## antipolar orthorhombic (Pbca) ZrO2 with Sc on 18.8% of the cation sites and compensating vacancies on 4.69% of the O sites, stress-free, one quasi-random Zr26Sc6O61 cell
r²SCAN+rVV10 results
effective coordination number of Sc: 6.2
mean bond length of Sc: 2.145 Å
effective coordination number of Zr: 6.6
mean bond length of Zr: 2.141 Å
effective coordination number of O: 3.5
mean bond length of O: 2.143 Å

## neutral Ar atom interacting with a neutral Ni atom in vacuum, lowest electronic state found, relative to the separated-atom limit
scalar-relativistic CCSD(T) results
remark: not checked against measurements
interaction energy (0.2 Å apart): 9519.5 eV
interaction energy (0.25 Å apart): 5931.5 eV
interaction energy (0.3 Å apart): 3832.2 eV
interaction energy (0.35 Å apart): 2565.5 eV
interaction energy (0.4 Å apart): 1789.0 eV
interaction energy (0.45 Å apart): 1297.5 eV

## (001)Si/SiO2 structure (model no. 3), Si atom (bonded to 3 O at 1.62 to 1.64 Å and 1 Si at 2.43 Å; 5.8 Å from the defect's centre; 1.4 Å into the amorphous SiO2 from the interface) at a regular Si-Si bond with added H (charge +1; 1.1 Å into the Si from the interface) in a stack
r²SCAN ΔSCF on HSE06 geometries results
remark: atoms' shifts narrowly missed their lab check; one small model of the interface; the named bond stays whole, and another breaks; the frozen core made Si's shifts 12% too large in test molecules; includes this model's interface dipole
core-level Si 2p binding-energy shift (relative to the mean line inside the Si without the defect): 3.37 eV

## CH3CH2CH2CH3(ads) → CH3CH2CH2CH2(ads) + H(ads) on NiSi(111) with mixed Ni/Si termination
harmonic transition-state theory on r²SCAN+rVV10//rev-vdW-DF2 results
remark: the same calculation in rev-vdW-DF2 missed its lab check on barriers
log10 of the forward rate constant in s⁻¹ (200 °C): 0.4
log10 of the forward rate constant in s⁻¹ (300 °C): 2.4
log10 of the forward rate constant in s⁻¹ (400 °C): 3.7
log10 of the backward rate constant in s⁻¹ (300 °C, per site at unit coverages): -6.5
log10 of the reaction probability per collision from the gas (300 °C): -9.5

## a shorted capacitor of wurtzite Al0.67Sc0.33N (0001) between Si-ended NiSi2(111) electrodes, 8 cation planes thick, ordered alloy with zigzag chains of the rarer cation, fluorite-type NiSi2 strained to fit the film, abrupt single-domain model
LDA on r²SCAN+rVV10 geometries results
remark: not checked against measurements
out-of-plane electric field in the film (negative if it opposes the polarization): 0.4 MV/cm

## 4H-silicon carbide, O interstitial, 4H polytype, charge state 0, point group Cs
PBEsol at r²SCAN's lattice results
bond length O-C (at the defect): 1.409 Å

## the gas-phase dissociative ionization e⁻ + NbO(OH)3 → NbO(OH)2⁺ + OH + 2 e⁻
PBE0-D3(BJ)//ωB97X-D3(BJ) results
remark: not checked against measurements
thermochemical threshold energy at 0 K: 12.62 eV

## amorphous InGaZnO4 surface with an OH density of 6.9 nm⁻², reaction O-H* + SiMe3(NMe2) → O-SiMe3* + HNMe2 (SiMe3(NMe2) = (dimethylamino)trimethylsilane), in-plane cell area 1.16 nm², pressure of the gas 10 Pa
transition-state theory on r²SCAN+rVV10 results
remark: this method missed its lab check on sticking probabilities; one patch of a glass that a learned potential made; the slab has a lower form
Arrhenius activation energy of the reaction from the adsorbed state (250 °C): 0.61 eV
log10 of the prefactor of the reaction from the adsorbed state in s⁻¹ (250 °C): 12.6
log10 of the rate constant of the reaction from the adsorbed state in s⁻¹ (250 °C): 6.8
log10 of the reverse rate constant in s⁻¹ (250 °C): -0.1
log10 of the reaction probability per collision (250 °C): -3.6

## gas-phase reaction CH3CHO → CH3CO + H
a collision-limit estimate on CCSD(T)//PBE0-D3(BJ) with Lindemann falloff results
remark: not checked against measurements
log10 of an upper bound on the rate constant in s⁻¹ (300 °C, in 100 Pa of N2): -17.6

## gaseous Ni(NH2)2, name: diamidonickel
B2GP-PLYP-D3(BJ)//ωB97X-D3(BJ) results
remark: not checked against measurements; a ground state's spin is unsure
adiabatic ionization energy: 8.53 eV

## the reaction CHCOH* → COH* + CH* on Ni(111)
harmonic transition-state theory on rev-vdW-DF2 results
remark: this method missed its lab check on barriers
log10 of the forward rate constant in s⁻¹ (200 °C): 3.2
log10 of the forward rate constant in s⁻¹ (300 °C): 4.9
log10 of the forward rate constant in s⁻¹ (400 °C): 6.1
log10 of the backward rate constant in s⁻¹ (300 °C, per site at unit coverages): 4.0
log10 of the reaction probability per collision from the gas (300 °C): 0.0

## amorphous oxide with a metal composition of In:Ga:Zn = 2:1:1, O atom (bonded to 2 In and 2 Zn at 1.95 to 2.21 Å), sample 5, generated by quenching, no defect introduced
HSE06 on r²SCAN geometries results
remark: such values missed their lab check; a learned potential made the glass
quadrupole coupling C_Q of ¹⁷O: 1.04 MHz

## gaseous dmap, name: 1-dimethylamino-2-propoxyl radical
ωB97X-D3(BJ) results
Hirshfeld spin population on each CH3 group: 0.03
Hirshfeld spin population on the CH group: 0.07
Hirshfeld spin population on the O atom: 0.69
Hirshfeld spin population on the CH2 group: 0.12
Hirshfeld spin population on the N atom: 0.06

## a-In-Zn-O (cation ratio In:Zn = 1:5), O atom (bonded to 3 Zn; to 4 Zn without the defect; 2.82 Å from the defect) at an O vacancy holding one H (charge +1; as H on metal; the missing O was bonded to 4 Zn; nearest metals Zn at 1.8 Å, Zn at 1.8 Å, Zn at 2.4 Å, Zn at 2.9 Å and Zn at 3.1 Å)
LAK on r²SCAN geometries results
remark: such values missed their lab check; a learned potential made the glass
quadrupole coupling C_Q of ¹⁷O: -2.46 MHz

## freestanding (11-20)-oriented film of wurtzite ZnO (P63mc, 8 cation layers thick), adsorbate-free
r²SCAN+rVV10 results
remark: not checked against measurements
mean cation Bader charge in cation layer 1 (counted from the surface, mean of both faces): 1.22 e
mean cation Bader charge in cation layer 2 (counted from the surface, mean of both faces): 1.26 e
mean cation Bader charge in cation layer 3 (counted from the surface, mean of both faces): 1.26 e
mean cation Bader charge in cation layer 4 (counted from the surface, mean of both faces): 1.27 e

## surface reaction IrCl3(ads) + SiH3(ads) → IrCl2(ads) + SiH3Cl(ads) on Si-terminated IrSi(011) (lattice parameters b < a < c)
RPBE//rev-vdW-DF2 results
remark: a bond is so stretched that an adsorbate may be little more than its pieces; the path may rise further; the path may not begin at the reactant's pose; only an estimate, as no saddle converged; the top lies below the separated reactants or products
activation barrier from the separately adsorbed reactants: 0.13 eV

## an O vacancy in amorphous In-Ga-Zn oxide (In:Ga:Zn = 3:1:2), 168-atom sample no. 1, Fermi level at the conduction band minimum, against ½O2
HISS results
remark: a learned potential made the glass; not checked against measurements
formation energy at the most stable site (charge 0): 2.78 eV

## dissociation of gaseous ZnH(SiH3) into ZnH and SiH3
ωB97M-V//ωB97X-D3(BJ) results
remark: not checked against measurements
bond dissociation energy at 0 K: 2.98 eV

## unpassivated MgO(100) surface, etch step *Mg + *OH + HBr(g) → *Mg-Br + H2O(g) (HBr turning OH into H2O; once the site has reacted with 1 HBr), A_cell = 1.41 nm²
HSE06-D3(BJ)//r²SCAN+rVV10 results
computed gap of the thin slab with its surface states (before the step): 4.47 eV
highest occupied level of the slab (before the step, relative to vacuum): -6.67 eV
lowest unoccupied level of the slab (before the step, relative to vacuum): -2.19 eV
computed gap of the thin slab with its surface states (at the transition state): 4.32 eV
computed gap of the thin slab with its surface states (after the step, with any gaseous product gone): 3.77 eV
highest occupied level of the slab (after the step, with any gaseous product gone, relative to vacuum): -6.27 eV

## perovskite SrTiO3 with 2 Sr replaced by Y and 2 Ti by Al in a supercell of 8 formula units, stress-free P1 structure, one SQS configuration, axes of the pseudocubic cell with a ≤ b ≤ c
PBEsol on r²SCAN+rVV10 geometries results
remark: not checked against measurements
mean Born effective charge of O along a: -2.90 e
mean Born effective charge of O along b: -2.87 e
mean Born effective charge of O along c: -2.87 e

## reaction MoCp(CO)(NO)* → MoCp(CO)* + NO* on Mo(111)
harmonic transition-state theory on RPBE//rev-vdW-DF2 results
remark: the saddle has no imaginary mode on a rigid slab
log10 of the forward rate constant in s⁻¹ (200 °C): 6.9
log10 of the forward rate constant in s⁻¹ (300 °C): 7.9
log10 of the forward rate constant in s⁻¹ (400 °C): 8.5
log10 of the backward rate constant in s⁻¹ (300 °C, per site at unit coverages): 8.8

## gas-phase ion-pair formation e⁻ + SiF3(NEtMe) → SiF3⁻ + NEtMe⁺ (rearranged) + e⁻
ωB97M-V//ωB97X-D3(BJ) results
remark: not checked against measurements
thermochemical threshold energy at 0 K: 7.21 eV

## 2×1-reconstructed Si(100) with both atoms of each dimer terminated by one H apiece, SiH4 adsorbed, in-plane cell area 1.18 nm², pressure of the gas 10 Pa
transition-state theory on rev-vdW-DF2//r²SCAN+rVV10 results
remark: not checked against measurements
log10 of the equilibrium fractional coverage by the intact molecule, ignoring reactions (250 °C): -8.3

## wurtzite Al0.67Sc0.33N(0001) capacitor with short-circuited Al(111) electrodes, 8 cation planes thick, ordered alloy with zigzag chains of the rarer cation, fcc Al strained to fit the film, abrupt single-domain model, with 1 N removed and 1 O added for each outermost cation at its top interface, polarized toward the top interface, planes counted from the interface that the polarization points away from
r²SCAN+rVV10 results
remark: not checked against measurements; an electrode reconstructed
out-of-plane polar cation-anion offset in cation plane 1: 0.44 Å
out-of-plane polar cation-anion offset in cation plane 2: 0.46 Å
out-of-plane polar cation-anion offset in cation plane 3: 0.46 Å
out-of-plane polar cation-anion offset in cation plane 4: 0.46 Å
out-of-plane polar cation-anion offset in cation plane 5: 0.46 Å
out-of-plane polar cation-anion offset in cation plane 6: 0.46 Å

## O in place of one Si atom in the top plane of the Mo/Si-terminated tetragonal MoSi2(110) surface, O shifts off the site during geometry optimization
RPBE on rescaled rev-vdW-DF2 geometries results
remark: the same calculation in rev-vdW-DF2 missed its lab check on pure metals
substitution energy (O taken from gaseous H2O minus H2, Si returned to solid Si): 0.38 eV
segregation energy (from the like site 4.5 Å deep, negative if this site is favored): -3.68 eV

## polar Pca2₁ ZrO2 containing Sr on 3.12% of cation sites together with compensating O-site vacancies on 1.56% of O sites, (001) film, εxx = εyy = -1%, single SQS cell (Zr31SrO63)
DFT (r2SCAN) results
remark: not checked against measurements
lattice constant a: 5.244 Å
lattice constant b: 5.027 Å
lattice constant c: 5.153 Å

## one CO molecule on free-standing monolayer h-BN with a triangular nine-atom hole (six B and three N) whose 9 rim atoms each carry one H, in its physisorption well on the way out
r²SCAN+rVV10 results
computed gap between the filled and empty levels at Γ (in a periodic sheet of 96 atoms): 4.22 eV

## indium and tantalum co-doped tetragonal-phase ZrO2 (P42/nmc), at 12.5% and 12.5% of cation sites, respectively, fully relaxed Zr24In4Ta4O64 supercell, one special quasi-random structure
r²SCAN+rVV10 results
density: 6.737 g/cm³
effective polar phonon frequency: 189 cm-1

## amorphous HfO2 with 6.7 OH per nm², reaction O-H* + Hf(NMe2)4 → O-Hf(NMe2)3* + HNMe2 (Hf(NMe2)4 = tetrakis(dimethylamido)hafnium) at a full inhibitor layer of butanethiol (bound by BuSH + OH* → C4H9S* + H2O; 3.3 per nm²), 1.19 nm² cell
HSE06-D3(BJ)//r²SCAN+rVV10 results
remark: not checked against measurements; one patch of a glass that a learned potential made
reaction energy (from the separated reactants to the adsorbed products): -0.64 eV
reaction energy (from the separated reactants to the separated products): -1.05 eV

## amorphous Si3N4 with surface densities of 4.3 NH2 and 4.3 NH per nm², (ethylcyclopentadienyl)(pyrrolyl)ruthenium adsorbed on a full inhibitor layer of acetic acid (bound by AcOH + NH2* → C2H3O2* + NH3; 4.3 per nm²), less one molecule per cell,, in-plane cell area 1.16 nm²
transition-state theory on r²SCAN+rVV10 results
remark: not checked against measurements; one patch of a glass that a learned potential made; the slab has a lower form; with estimated vibrations
Arrhenius activation energy of molecular desorption (250 °C): 0.94 eV
log10 of the prefactor of molecular desorption in s⁻¹ (250 °C): 18.0
log10 of the rate constant of molecular desorption in s⁻¹ (150 °C): 6.8
log10 of the rate constant of molecular desorption in s⁻¹ (250 °C): 8.9
log10 of the rate constant of molecular desorption in s⁻¹ (350 °C): 10.4

## short-circuited W(110)/Hf0.5Zr0.5O2(001)/W(110) capacitor with a polar Pca2_1 film, 8 cation planes thick, ordered alloy, bcc W strained to fit the film, abrupt single-domain model, polarization counted from cubic fluorite, with 1 O removed for each outermost cation at its top interface, polarized toward the top interface
LDA on r²SCAN+rVV10 geometries results
remark: not checked against measurements
shift of the top interface's electron barrier from the stoichiometric interface's: -1.21 eV

## dissociation of cyclo[C(CH3)CH2CH2CH2CH]* into cyclo[C(CH3)CH2CH2CHCH]* and H* on the Si-terminated PtSi(011) surface (axes b < a < c)
RPBE//rev-vdW-DF2 results
remark: the saddle is mainly another motion than the bond's breaking
activation barrier from the adsorbed reactant: 1.12 eV
energy of the transition state relative to the gas-phase reactant: 0.48 eV